First-principles data

1. ScNiAl4 [P21/m], Ga substituting for Al (4-fold site), 1 in 16: r2SCAN+SOC substitution energy 0.1 eV
2. Li2SrSnSe4 [No. 121], Mg_Li, 1 out of 8: PBEsol substitution energy 1.0 eV
3. AgHg2InTe4 [No. 121], I_Te, 1 out of 16: HSE06 (remark: doubtful) substitution energy 0.6 eV
4. KLi2LuSb2 [No. 164], Mg_Li, 1 out of 18: r²SCAN substitution energy 1.2 eV
5. HfNiP [No. 62], Y_Hf, 1 out of 8: HSE06 substitution energy 0.1 eV
6. La3InO [No. 166], Si_In, 1 out of 7: r2SCAN+SOC (remark: doubtful: it includes the strain energy of another functional's geometry) substitution energy 0.6 eV
7. CaY2Au3 [P4/mmm], Pt substituting for Au (14-fold site), 1 in 12: MS-PBEl (remark: doubtful: it includes the strain energy of another functional's geometry) substitution energy -0.4 eV
8. TaMo3S4Se4, Te_S (site 2 of 4) in a sheet, 1 out of 12: PET-OMAD-S (machine-learned potential) substitution energy 1.1 eV
9. trirutile Ta2VO6, S_O (site 2 of 2), 1 out of 24: r2SCAN+D3(BJ) (remark: not the ground state) substitution energy 4.6 eV
10. MgSc4Zr [No. 123], Nb_Sc (next to 8 Sc and 4 Zr), 1 out of 16: PET-OMat-S (machine-learned potential) substitution energy 0.3 eV
11. stannite-type Cu2CdSnTe4, In_Cd, 1 out of 4: MACE-MPA-0 (machine-learned potential) substitution energy 0.2 eV
12. RuIrCuAl [No. 99], Pd_Cu, 1 out of 8: HSE06 substitution energy -0.7 eV
13. Pt2Sn3 [No. 167], Bi_Sn, 1 out of 18: PET-OMAD-S (machine-learned potential) substitution energy 0.5 eV
14. monoclinic dibarium titanate, Bi_Ba (8-fold site), 1 out of 8: r2SCAN+rVV10 (remark: doubtful: it includes the strain energy of another functional's geometry) substitution energy 6.1 eV
15. ordered BaZr0.5Ti0.5O3 [No. 225], vanadium on the titanium site, 1 out of 4: HSE06 (remark: doubtful: it includes the strain energy of another functional's geometry) substitution energy 2.1 eV
16. ordered Ga0.5Al0.5As0.25Sb0.75 [No. 115], Zn_Ga, 1 out of 8: r2SCAN+D3(BJ)+SOC (remark: doubtful: it includes the strain energy of another functional's geometry) substitution energy 0.5 eV
17. CaTiO3 [Imma], As substituting for O (4-fold site), 1 in 24: r²SCAN substitution energy 8.6 eV
18. CsCl-type ruthenium monosilicide, Fe_Si, 1 out of 16: r²SCAN (remark: doubtful) substitution energy 0.7 eV
19. CaLaAuZn [No. 216], Ag_Au, 1 out of 8: MACE-MPA-0 (machine-learned potential) substitution energy 1.0 eV
20. MnRhSb [F-43m], Si substituting for Sb, 1 in 8: PBEsol substitution energy 0.1 eV
21. ordered Sc0.75In0.25N [No. 59], Ti_Sc (site 2 of 3), 1 out of 12: r2SCAN+rVV10 substitution energy 1.0 eV
22. ordered Hg0.25Zn0.75Te [No. 1], Se_Te (site 4 of 4), 1 out of 16: r²SCAN substitution energy -0.3 eV
23. Sc2SbO2 [No. 139], Mo_Sb, 1 out of 5: PBEsol substitution energy 3.2 eV
24. BeZnS2 [No. 33], Al_Zn, 1 out of 8: MACE-MPA-0 (machine-learned potential) substitution energy -0.3 eV
25. TaPdCu4 [No. 216], Pt_Pd, 1 out of 4: HSE06 substitution energy -0.7 eV
26. ordered In0.125Ga0.875Te0.125Se0.875 [No. 156], Sb_Se (site 3 of 7), 1 out of 21: LDA (remark: doubtful: it includes the strain energy of another functional's geometry) substitution energy 1.7 eV
27. Sr2Pt3ZnGe4 [No. 21], Si_Ge (site 3 of 3), 1 out of 12: PET-MAD-S 1.6 (machine-learned potential) substitution energy -0.2 eV
28. Mg2Rh5GaB2 [P4/mbm], Cd substituting for Ga, 1 in 4: MS-PBEl (remark: doubtful: it includes the strain energy of another functional's geometry) substitution energy 2.1 eV
29. Cs2TlSb [No. 44], Te_Sb, 1 out of 9: r2SCAN+rVV10+SOC (remark: doubtful: it includes the strain energy of another functional's geometry) substitution energy -1.0 eV
30. rock-salt YP [Fm-3m], Te substituting for P, 1 in 16: HSE06 (remark: doubtful: it includes the strain energy of another functional's geometry) substitution energy 0.2 eV
31. CaTiSb2 [No. 166], Nb_Ti, 1 out of 7: PBEsol substitution energy 1.0 eV
32. In7Te10 [No. 155], Pb_Te (site 4 of 5), 1 out of 20: PBEsol substitution energy 1.1 eV